First-principles data

ordered PbTi0.5Hf0.5O3 (Pmm2, #25), neutral O vacancy (V_O) (site 4 of 5), 30 atoms per supercell, pure elements as reference; MACE-MPA-0 (machine-learned potential); defect formation enthalpy ΔH_f 4.52 eV